bulk InSb (F-43m) in which 6.25% of the indium sites are occupied by silicon (impurity density 9.0×10²⁰ cm⁻³), periodic array of neutral dopants, at the undoped r2SCAN+rVV10 lattice, no spin-orbit coupling / LAK on r2SCAN geometries (remark: not checked against measurements) / electron–dopant scattering potential (rms matrix element × cell volume) for states 0.96 Å⁻¹ apart and 0.72 eV from the band edge: 84 eV Å³